When the YGaN2(11-20) surface [P3m1] (5.3 Å film) is calculated with rVV10 (remark: doubtful: it includes the strain energy of another functional's geometry), the E_surf is 1.19 J m⁻².

When the ZrNb2N(100) surface [P4/nmm] (4.9 Å film) is calculated with DFT-r2SCAN, the E_surf is 2.38 J m⁻².

We ran DFT-r2SCAN on the Pd3CuZn(001) surface [Cmcm] (8.1 Å film) and found that its E_surf is 1.61 J m⁻².

When the Nb2Mo3(10-11) surface [R-3m] (11.2 Å film) is calculated with HSEsol (remark: doubtful: it includes the strain energy of another functional's geometry), the E_surf is 3.54 J m⁻².

We ran PET-OMat-S (machine-learned potential) on the In2SnBr2I2(110) surface [C2/m] (12.4 Å film) and found that its E_surf is 0.08 J m⁻².

When the KAsF6(11-20) surface [R-3m] (15.0 Å film) is calculated with DFT-HSE06, the E_surf is 0.07 J m⁻².

We ran SevenNet-0+D3(BJ) (machine-learned potential) on the β-RbCO2(010) surface (11.3 Å film) and found that its E_surf is 1.26 J m⁻².

When the K2AgAuS2(100) surface [C2/m] (12.1 Å film) is calculated with DFT-PBEsol, the E_surf is 0.24 J m⁻².

When the (100) surface of HfZrTi2As2 [I4mm] (5.6 Å film) is calculated with DFT-HSE06 (remark: doubtful: it includes the strain energy of another functional's geometry), the E_surf is 2.07 J m⁻².

We ran DFT-r2SCAN on the ScAg8Zn2(110) surface [C2/m] (4.0 Å film) and found that its E_surf is 1.16 J m⁻².

We ran DFT-PBEsol on the B-type Y2O3(001) surface (22.5 Å film) and found that its E_surf is 2.33 J m⁻². Experimentally, Y2O3 (monoclinic, C2/m) has a mean surface energy of 2.78 J/m² (surface enthalpy).

When the (010) surface of CoNiSi2 [Pmc21] (5.8 Å film) is calculated with MACE-MPA-0 (machine-learned potential), the E_surf is 2.90 J m⁻².

We ran DFT-r2SCAN on the Mg2Zn2Al(100) surface [P4/mbm] (6.6 Å film) and found that its E_surf is 1.03 J m⁻².

We ran DFT-HSE06 on the (010) surface of YSc5S6 [C2/m] (5.5 Å film) (remark: doubtful: it includes the strain energy of another functional's geometry) and found that its E_surf is 1.01 J m⁻².

When the (11-20) surface of PtNiF2 [R-3m] (4.2 Å film) is calculated with DFT-r2SCAN, the E_surf is 1.02 J m⁻².

We ran PET-MAD-S 1.6 (machine-learned potential) on the Sc6Se2S3(010) surface [C2/m] (16.4 Å film) and found that its E_surf is 1.08 J m⁻².